First-principles data

Q: What does r2SCAN meta-GGA give for Pd7ZnBi2As2 (space group C2/m)?
A: The interband part of Im ε(ω) at a photon energy of 0.5 eV is 78, the interband part of Im ε(ω) at a photon energy of 0.75 eV is 51, the interband part of Im ε(ω) at a photon energy of 1 eV is 50, the interband part of Im ε(ω) at a photon energy of 1.25 eV is 51, the interband part of Im ε(ω) at a photon energy of 1.5 eV is 38 and the interband part of Im ε(ω) at a photon energy of 2 eV is 20.

Q: What does r²SCAN+rVV10 give for Y5Sb4Se (space group I4/mmm)?
A: The density of states at the Fermi level is 0.22 per eV per atom.

Q: What does r2SCAN meta-GGA give for Nb2CS MAX phase?
A: The bulk modulus B_0 is 196 GPa.

Q: What does r2SCAN meta-GGA give for ZrPd6Ga (space group P4/mmm)?
A: The calculated bandgap is 0.00 eV.